{"compound": "solid Al(iPr-guan)2Cl", "system": "molecular crystal, space group P21/c, Z = 4 in the primitive cell", "method": "rev-vdW-DF2", "ρ_calc [g/cm3]": 1.173, "length of the unique-axis lattice vector [Å]": 9.510}
{"compound": "TiCl4 on F-passivated α-Al2O3(1-102) with 8.2 terminal and 8.2 bridging F per nm²", "system": "molecularly adsorbed at 0.82 per nm²", "method": "ωB97M-V//r2SCAN+rVV10", "remark": "not checked against measurements; the surface is metastable, as it has a lower form; at best metastable, as a reacted form is lower in r2SCAN+rVV10; a bond of the surface opens", "energy of adsorption, negative when adsorption is favorable [eV]": -1.65}
{"compound": "amorphous gallium zinc oxide with an atomic Ga:Zn ratio of 1:5", "system": "Zn atom (neighbours O at 1.98, 2.00, 2.01 and 2.18 Å; nearest metal Zn at 2.71 Å; 3.96 Å from the defect) at interstitial H (charge 0; as H on metal; nearest metals Zn at 1.7 Å, Zn at 1.7 Å, Ga at 2.9 Å, Zn at 3.0 Å and Zn at 3.1 Å)", "method": "LAK on r2SCAN geometries", "remark": "a learned potential made the glass; the structure isn't a minimum in HSE06; this form is never the stable one in HSE06", "spin-up minus spin-down s-electron count in the atomic PAW sphere [electrons]": -0.002, "p-orbital spin population in the atom's PAW sphere [electrons]": 0.000, "d component of the site-projected spin magnetisation (PAW sphere) [electrons]": 0.004}
{"compound": "the MnP-type NiSi(010) / CsCl-type NiAl(110) junction", "system": "listed from the bottom up, matched at 3:8 surface cells, strained by up to 2.8%, each crystal's close-packed rows turned from the last one's by 6°", "method": "PBEsol", "remark": "the same calculation in r2SCAN missed its lab check; an idealized interface; a lower structure may exist", "work of adhesion between NiSi (bottom) and NiAl (top) [J/m²]": 2.81}
{"compound": "short-circuited capacitor of (001)-oriented monoclinic Hf0.5Zr0.5O2 (space group P21/c) with (0001)-oriented ruthenium electrodes", "system": "8 cation planes thick, ordered alloy, clamped to the polar phase's lattice, twofold axis a along the polar phase's long axis, hcp Ru strained to fit the film, abrupt single-domain model", "method": "TASK on r2SCAN+rVV10 geometries", "remark": "the same calculation in HSE06 missed its lab check; the electrode is strained by up to 5.9%", "interfacial EC − EF (top and bottom average) [eV]": 1.62, "hole barrier height averaged over both interfaces [eV]": 3.52}
{"compound": "Cl substituting for Sc at the coincidence interface of Al3Sc(111) with Ti(0001)", "system": "most stable site, one solute atom per 0.87 nm², matched at 1:4 surface cells, rotated by 0°, Ti strained by -1.6% and -1.6%", "method": "r2SCAN", "remark": "an idealized interface, with no sites tried inside the Ti", "r_min(Cl–Ti) measured from the solute [Å]": 2.38, "r_min(Cl–Al) measured from the solute [Å]": 3.01, "Hirshfeld magnetic moment of the chlorine solute [μB]": 0.00, "Voronoi volume of the Cl solute [Å^3]": 16.9}
{"compound": "V_O defect in the interface region of SiO2 on GaN(1-100)", "system": "within a-SiO2, 4.3 Å beyond interface 2, first shell of 2 Si", "method": "HSE06", "remark": "one site in one model; not converged with the cell's size; this method missed its lab check; includes rebonding", "ΔQ = (Σ mi ΔR_i²)^½ between charge states +2 and 0 [amu^½ Å]": 15.8}
{"compound": "thermal ALD of MoSi2 on Si-terminated hexagonal MoSi2(10-11) from MoO2Cl2, then SiCl4, then H2", "system": "doses: 10 Pa for 2 s then 100 Pa for 10 s then 100 Pa for 10 s, with 5 s purges", "method": "a mean-field microkinetic model on optB88-vdW//rev-vdW-DF2 (worse than guessing on published processes)", "remark": "this model missed its lab check; some by-products' volatility is assumed; saturation is unsure, as dense layers rebuild the surface; no growth of MoSi2, with solid SiO2 favoured; that may be false, as this functional puts deposition too far uphill", "net Mo deposition per ALD cycle at 100 °C [atoms/nm²]": 0.00, "net Si deposition per ALD cycle at 100 °C [atoms/nm²]": 0.00, "net Mo deposition per ALD cycle at 300 °C [atoms/nm²]": 0.00, "net Si deposition per ALD cycle at 300 °C [atoms/nm²]": 0.00, "net Mo deposition per ALD cycle at 400 °C [atoms/nm²]": 0.00, "net Si deposition per ALD cycle at 400 °C [atoms/nm²]": 0.00}
{"compound": "H⁻ + CH3CF2⁺ ion-pair channel of gas-phase CH3CHF2 under electron impact", "system": "parent molecule: 1,1-difluoroethane", "method": "B2GP-PLYP-D3(BJ)//ωB97X-D3(BJ)", "remark": "not checked against measurements", "thermochemical onset at 0 K [eV]": 11.42}
{"compound": "Ta(CH2)(CH3)2Cl2 on the Al-terminated (110) surface of Al3Ta", "method": "r2SCAN+rVV10//rev-vdW-DF2", "remark": "the same calculation in rev-vdW-DF2 missed its lab check", "formation energy taking Ta(s), CH4(g), HCl(g) and H2(g) as the reference states [eV]": -0.60}
{"compound": "wurtzite zinc oxide", "space_group": "P63mc, No. 186", "system": "substitutional As impurity at the O site (As(O)), charge 0, spin 1/2, about Cs symmetry, nucleus: Zn with 3 O at 1.95 to 1.97 Å and 1 As at 2.33 Å, 2.33 Å from the atom with the most spin", "method": "HSE06", "⁶⁷Zn quadrupolar coupling constant CQ [MHz]": 11.9, "electric field gradient asymmetry parameter": 0.50, "spin-up minus spin-down electron count in the atom's Voronoi cell [electrons]": 0.044, "site-projected net spin of s character (PAW sphere) [electrons]": 0.003, "p-orbital spin population in the atom's PAW sphere [electrons]": 0.012, "Nd↑ − Nd↓ in the atom's PAW sphere [electrons]": 0.013}
{"compound": "the gas-phase reaction IrCp(chd) → IrCp + chd", "system": "chd: 1,3-cyclohexadiene", "method": "a collision-limit estimate on ωB97M-V//PBE0-D3(BJ)", "remark": "not checked against measurements", "log10 of an upper bound on the high-pressure rate constant in s⁻¹ at 200 °C": -29.3, "log10 of an upper bound on the high-pressure rate constant in s⁻¹ at 300 °C": -20.5, "log10 of an upper bound on the high-pressure rate constant in s⁻¹ at 400 °C": -14.4}
{"compound": "gaseous Et2O", "system": "name: diethyl ether", "method": "binary-encounter-Bethe (BEB) theory on Hartree-Fock orbitals with an ωB97M-V threshold", "peak electron-impact TICS [Å²]": 12.3}
{"compound": "c-boron arsenide", "system": "substitutional Al impurity at the B site (Al(B)), charge-neutral", "method": "PBEsol", "radial distance R of the 4 nearest As atoms from Al [Å]": 2.30, "k_stretch(Al–As) for the 4 nearest As atoms [eV/Å²]": 12.1}
{"compound": "the reaction BHI* → BI* + H* on Mo(321)", "method": "optB88-vdW//rev-vdW-DF2", "remark": "not checked against measurements", "reaction energy E_rxn, non-interacting separate adsorbates [eV]": -0.10}
{"compound": "one additional C atom incorporated in an amorphous W2N matrix", "system": "in one cell, at the most stable site, with nearby atoms W 2.04, W 2.10, W 2.21, W 2.30, W 2.30, W 2.37 Å away", "method": "r2SCAN", "remark": "a learned potential made the glass", "q_Bader(C) [e]": -1.52, "partial atomic volume Ω_C (rough estimate) [Å^3]": 4.5, "largest displacement magnitude among host atoms (on N) [Å]": 1.19}
{"compound": "a-SiCN:H (39 at.% H, Si36N22C28H54)", "system": "reaction Si-H + HCl → Si-Cl + H2 of one molecule with one Si-H bond, single site chosen for low TS energy, bond length: 1.49 Å, attacked Si coordination: 1 H + 1 N + 2 C, leaving H coordination: 1 Si", "method": "PBE0-D3(BJ) on r2SCAN+rVV10 geometries", "remark": "the glass is a bond-switching model", "computed Γ-point band gap of the cell before the molecule is introduced [eV]": 5.49, "computed zone-center band gap of the supercell with the intact molecule next to the reaction site [eV]": 5.54, "computed zone-centre energy gap of the cell at the reaction's saddle point [eV]": 4.56, "computed HOMO–LUMO gap of the product cell at Γ [eV]": 5.57}
{"compound": "hydroxylated α-cristobalite SiO2(101) (single silanols, 4.9 OH/nm²)", "system": "C atom (in C10H18HfNO; bonded to 3 H and C; one of 2 alike) of the adsorbed product of the step O-Hf(C5H5)(NMe2)2* + iPrOH → O-Hf(C5H5)(NMe2)(OiPr)* + HNMe2 (earlier: HfCp(NMe2)3 binds at O-H and loses NMe2 as HNMe2), adsorbate coverage of 0.61 per nm²", "method": "HSE06 ΔSCF on r2SCAN+rVV10 geometries", "remark": "not checked against measurements; the product may have lower forms", "core-level C 1s binding-energy shift (relative to C bonded to 3 H and C in gaseous iPrOH) [eV]": -0.52}
{"compound": "gaseous Si(OMe)3(OiPr)", "system": "name: isopropoxytrimethoxysilane", "method": "ωB97M-V//ωB97X-D3(BJ)", "remark": "not checked against measurements", "vertical ionization energy [eV]": 10.19, "adiabatic IP [eV]": 9.30}
{"compound": "low-density amorphous InGaZnO4 (5.24 g/cm³)", "system": "Ga atom (bonded to 4 O; 3.18 Å from the defect) at interstitial H (charge -1; as H on metal; nearest metals Ga at 1.6 Å, Zn at 3.1 Å, Zn at 3.2 Å, Ga at 3.2 Å and Zn at 3.3 Å)", "method": "r2SCAN", "remark": "not checked against measurements; a learned potential made the glass; usually not the lowest form at this charge; without the cell's charged background, about 0.2 eV higher per unit of positive charge; with the core hole its sign may differ", "initial-state Ga 1s core-level binding energy shift relative to the Ga average in the defect-free film [eV]": 0.04, "Ga 1s binding energy shift without final-state effects, relative to the same atom in the absence of the defect [eV]": -0.06}
{"compound": "Sn-doped InAs (F-43m, 6.6×10²⁰ cm⁻³, 3.7% of In sites substituted)", "system": "neutral dopant repeated periodically, cell clamped at the dopant-free r2SCAN+rVV10 lattice, SO coupling ignored", "method": "HSE06 on r2SCAN geometries", "remark": "this method missed its lab check; the sampled k-points may miss some valleys", "absorption-edge blueshift for the pristine host with as many added electrons and a uniform compensating background [eV]": 1.487, "optical effective mass of the undoped host with the same number of electrons added in a jellium background [m0]": 0.231, "unscreened plasma energy ħω_p of the undoped host at the same electron density in jellium [eV]": 1.98}
{"compound": "a 3-atom Sb cluster on Si(111), with one H on each top Si atom", "system": "lowest form found, unreacted with the surface", "method": "PBEsol", "remark": "the same calculation in r2SCAN+rVV10 missed its lab check; rests on an intact structure that is metastable against reacting with the surface", "energy gain per atom on clustering of isolated adatoms (positive if clustering is favourable) [eV]": 1.99, "E_(N−1) + E1 − EN (adsorbed clusters and isolated adatom) [eV]": 2.62, "energy released per atom on forming the adsorbed cluster from free gas-phase atoms (positive if exothermic) [eV]": 2.12}
{"compound": "interstitial oxygen near the interface of SiO2 on Si3N4", "system": "z = 2.9 Å into a-Si3N4 (z = 0 at interface 1), nearest bonded atoms 2 Si at q = +1 and 2 Si at q = -2", "method": "HSE06", "remark": "one site in one model; includes a wider rearrangement of the stack; not converged with the cell's size; this method missed its lab check", "effective U for charge state 0 [eV]": 2.68, "effective U for charge state -1 [eV]": -0.33}
{"compound": "a shorted capacitor of polar (Pca21) Hf0.5Zr0.5O2 (001) between W(110) electrodes", "system": "8 cation planes thick, ordered alloy, bcc W strained to fit the film, single domain, polarization counted from cubic fluorite, with Si in place of all the outermost cations at its top interface, polarized away from the top interface", "method": "r2SCAN+rVV10", "remark": "the same calculation in HSE06 missed its lab check; an interface reacted", "electron Schottky barrier height with polarization pointing away from the interface [eV]": 1.73, "Schottky barrier for electrons ΦBn (P toward the contact) [eV]": 2.02, "EF − EV at the interface that the polarisation points away from [eV]": 2.95, "p-type SBH (polarization into the interface) [eV]": 2.66}
{"compound": "ditantalum nitride", "space_group": "P-3m1, No. 164", "system": "random substitution of nitrogen by carbon, 18% of N sites, equivalent to 6.1 per 100 total lattice sites", "method": "r2SCAN on PBEsol geometries", "density of states at the Fermi level [states/(eV atom)]": 0.38}
{"compound": "Ta segregant at the O-terminated Rh(111)/SiO2(0001) coincidence interface (SiO2 as α-quartz)", "system": "most energetically favourable site, 1 impurity atom per 0.81 nm², cell matching 13:4, misorientation 13.9°, strain on SiO2 -1.5%/-1.5%", "method": "r2SCAN", "remark": "an idealized interface, with no sites tried inside the SiO2", "r_min(Ta–O) measured from the solute [Å]": 1.99, "r_min(Ta–Rh) measured from the solute [Å]": 2.69, "QTAIM charge of the Ta solute [e]": 2.03, "Voronoi volume of the Ta solute [Å^3]": 12.9}
{"compound": "solid Al(C9H22N3Si)(Me)2 (C9H22N3Si has SMILES [CH2-][Si](C)(C)C1N(C)CN(C)CN1C)", "system": "molecular crystal, space group P21/c, Z = 4 in the primitive cell", "method": "rev-vdW-DF2", "remark": "this method missed its lab check on differences between like compounds; this functional's sublimation energies depend on the pseudopotentials", "energy of sublimation in the static-lattice approximation [kJ mol⁻¹]": 113.9, "ΔH_subl at 298 K (est., static energy less 2RT) [kJ mol⁻¹]": 108.9, "intermolecular cohesive energy (molecules fixed in their crystal conformation) [kJ mol⁻¹]": 116.0, "conformational energy change from the in-crystal to the relaxed gas-phase geometry [kJ mol⁻¹]": -2.1}
{"compound": "amorphous mixed oxide of indium, gallium and zinc in the atomic proportions 1:3:2", "system": "Ga atom (bonded to 4 O; 2.71 Å from the defect) at interstitial H (charge -1; as a hydroxyl; nearest metals Zn at 2.4 Å, In at 2.7 Å, Ga at 2.7 Å, Zn at 2.7 Å and In at 2.8 Å)", "method": "r2SCAN", "remark": "such values missed their lab check; a learned potential made the glass; metals trap two of the electrons, and in HSE06 such forms are almost never as stable as charge +1; includes a lasting rearrangement of the glass", "C_Q(⁷¹Ga) [MHz]": 10.8, "quadrupolar asymmetry parameter ηQ": 0.69}
{"compound": "reaction AlH2(hfac)* → AlH(hfac)* + H* on Al-terminated θ-CuAl2(001)", "system": "hfac: hexafluoroacetylacetonate", "method": "optB88-vdW//rev-vdW-DF2", "remark": "the same calculation in rev-vdW-DF2 missed its lab check", "transition-state energy relative to the adsorbed reactant [eV]": 0.66, "transition-state energy relative to the gas-phase reactant [eV]": -2.30}
{"compound": "Ce-doped antipolar orthorhombic Pbca ZrO2 with 18.8% of the cation sites occupied by Ce", "system": "fully relaxed, single Zr26Ce6O64 SQS", "method": "r2SCAN+rVV10", "volume per cation [Å^3]": 35.11}
{"compound": "gas-phase reaction PtCp2 + H2O → PtCp(OH) + CpH", "method": "ωB97M(2)//PBE0-D3(BJ)", "remark": "not checked against measurements", "298 K reaction enthalpy [kJ mol⁻¹]": 123.2}
{"compound": "AlOF in the amorphous phase", "system": "reaction Al(acac)2* + F* + Hacac(g) → Al(acac)3* + HF(g) at a top Al atom (originally bonded to 4 F and 2 O), on a reconstructed surface, cell area 1.39 nm²", "method": "ωB97M-V//r2SCAN+rVV10", "remark": "not checked against measurements; a state may be metastable; crowded by its periodic images; one site of one small amorphous model", "energy of reaction for ligand uptake [eV]": 1.57}